Simulation summary

## ScGe2BiTe5 (P3m1, trigonal)
r2SCAN+rVV10 results
formation energy from the elements: -0.47 eV atom⁻¹